Calculated properties

Within HSE06 on r2SCAN+rVV10 geometries, a free-standing ZrO2 slab (parent phase: monoclinic P21/c, orientation: (110), cation layers: 8) (both in-plane lattice parameters strained by +3%, bare faces) (remark: not checked against measurements) is found to have a surface energy (mean of both faces, relative to the equally strained crystal) of 1.29 J m⁻², an energy above the unstrained bulk P21/c phase of 472.9 meV per cation, an E_rel of the parent bulk at equal strain (ref. unstrained bulk m-phase, P21/c) of 60.8 meV per cation and an absolute difference in E_vac between the top and bottom surfaces of 0.00 eV.
Within r2SCAN on r2SCAN+rVV10 geometries, a free-standing HfO2 slab (parent phase: monoclinic P21/c, orientation: (100), cation layers: 6) (both in-plane lattice parameters strained by +1.5%, bare faces) (remark: not checked against measurements) is found to have a surface energy (mean of both faces, relative to the equally strained crystal) of 1.91 J m⁻², an energy above the unstrained bulk P21/c phase of 569.7 meV per cation, an E_rel of the parent bulk at equal strain (ref. unstrained bulk m-phase, P21/c) of 13.7 meV per cation and an absolute difference in E_vac between the top and bottom surfaces of 0.00 eV.
a free-standing (-111) film of 2 cation layers cut from monoclinic (P21/c) Hf0.5Zr0.5O2 (Hf and Zr in alternate planes, with 4 H2O taken up on each face per 44 Å² cell) was studied in LDA on r2SCAN+rVV10 geometries (remark: the same calculation in r2SCAN+rVV10 missed its lab check), where its surface energy (mean of both faces, relative to the crystal and free H2O at 0 K) equals -0.82 J m⁻² and its total-energy change on adsorption per H2O added to the pristine slab (negative if stabilizing) equals -1.460 eV.
a freestanding rutile-type SnO2 (P42/mnm) nanosheet with (101) faces and a thickness of 6 cation layers (before adsorption) was studied in LDA on r2SCAN+rVV10 geometries (remark: not checked against measurements), where its surface energy (mean of both faces) equals 1.80 J m⁻², its energy difference ΔE relative to the bulk tetragonal rutile (P42/mnm) phase equals 509.2 meV per cation and its absolute difference in E_vac between the top and bottom surfaces equals 0.00 eV.
The (20-21) surface of VSi2 in P6222 (outer planes as cut: VSi2/VSi2/Si/VSi at depths of 0.0/0.6/1.2/1.3 Å) was studied in r2SCAN+rVV10//rev-vdW-DF2 (remark: not checked against measurements), where its surface energy equals 2.71 J m⁻².
Within RPBE//rev-vdW-DF2, the (10-12) face of niobium disilicide in P6_422, no. 181 (outer planes as cut: Si/Si2/Si/NbSi at depths of 0.0/0.5/0.9/1.3 Å) (remark: not checked against measurements) is found to have a surface energy (at mid-range chemical potentials) of 1.86 J m⁻².
Within PBEsol on r2SCAN+rVV10 geometries, a free-standing (110) film of 4 cation layers cut from rutile (P42/mnm) TiO2 (2×1 cell, with 2 × (O added as a peroxide) on each face per 38 Å² cell) (remark: not checked against measurements) is found to have a surface energy (mean of both faces, relative to the crystal and free O2 at 0 K) of 1.15 J m⁻², an energy of the peroxide-bearing film minus that of the bare film and the O2 consumed, per added O of 0.746 eV and an absolute difference in E_vac between the top and bottom surfaces of 0.00 eV.
The (100) face of titanium monosilicide in Pnma, no. 62 (outer planes as cut: Si/Si/Ti/Ti at depths of 0.0/0.6/1.4/2.4 Å, axes: 6.5 × 3.6 × 5.0 Å) was studied in r2SCAN+rVV10//rev-vdW-DF2 (remark: not checked against measurements), where its surface energy (at mid-range chemical potentials) equals 2.40 J m⁻².